| Formula | Space group | Method | Remark | Heat of formation [eV/atom] |
|---|---|---|---|---|
| MgLaFe2Sb2 | P-3m1 | WC | doubtful | -0.28 |
| Zn2Hg2SeTe3 | P3m1 | AM05 | doubtful: it includes the strain energy of another functional's geometry | -0.29 |